Q: What does optB88-vdW//r2SCAN+rVV10 give for the reaction Co(CO)3(NO) → Co(CO)3(NO)* (between the inhibitors) at a full inhibitor layer of (dimethylamino)trimethylsilane (bound by SiMe3(NMe2) → SiC5H14N* + ½ H2; 1.9 per nm²) on clean Ru(0001) (1.57 nm² of surface per supercell) (remark: not checked against measurements; the inhibitors move aside, over an unknown barrier)?
A: The reaction energy from the separated reactants to the adsorbed products is -3.09 eV.

Q: What does r2SCAN+rVV10 give for the reaction Hf(NMe2)4 → Hf(NMe2)3* + NMe2* (Hf(NMe2)4 = tetrakis(dimethylamido)hafnium) at a full inhibitor layer of ethanol (bound by EtOH → C2H5O* + ½ H2; 7.8 per nm²), less one molecule per cell, on distorted cubic TaN(100), bare (1.54 nm² of surface per supercell) (remark: not checked against measurements; a structure isn't fully relaxed; from a constrained structure, not a true saddle; the ideal slab's distortion is peculiar to this cell; the inhibitors move aside, over an unknown barrier)?
A: The energy of the transition state with respect to the separated reactants is 3.14 eV and the ΔETS = ETS(with inhibitor) − ETS(without inhibitor), best site on each surface is 6.47 eV.

Q: What does RPBE//r2SCAN+rVV10 give for the reaction Ru(EtCp)2 → C14H17Ru* + H* (by C-H scission, on the surface's metal atoms; Ru(EtCp)2 = bis(ethylcyclopentadienyl)ruthenium) on clean β-Mo2N-type tetragonal W2N(001) (1.46 nm² of surface per supercell) (remark: r2SCAN+rVV10 missed its lab check on barriers; crowded by its periodic images; its electronic state is in doubt; the adsorbed molecule has a nearly broken bond; the slab has a lower form)?
A: The activation energy Ea referenced to the adsorbed state is 0.18 eV.

Q: What does optB88-vdW//r2SCAN+rVV10 give for the reaction Mo(NMe2)4 → C8H23MoN4* + H* (by C-H scission; Mo(NMe2)4 = tetrakis(dimethylamido)molybdenum) at a full inhibitor layer of aniline (bound by aniline → C6H6N* + ½ H2; 2.7 per nm²), less one molecule per cell, on clean W(110) (1.48 nm² of surface per supercell) (remark: not checked against measurements; an unconfirmed saddle; its electronic state is in doubt)?
A: The activation energy Ea referenced to the adsorbed state is 0.72 eV.